DFT results

Q: What does PBEsol ΔSCF on r2SCAN+rVV10 geometries give for a surface Y atom (bonded to 5 O, and to Cl of the adsorbate; 1.2 Å below the adsorbate-free surface's top heavy atom) beside reacted HfCl4 (split into Cl3Hf (on O and Y) and Cl (on Y)) on bixbyite (Ia-3) Y2O3 with a hydroxylated (111) face carrying bridging OH at an areal density of 3.1 nm⁻² (coverage 0.52 per nm²) (remark: its lab check passed, but had no case like this; other products may be lower; less sure for a transition metal in a compound)?
A: The EB(Y 3d5/2) − EB(substrate Y 3d5/2) is 0.09 eV.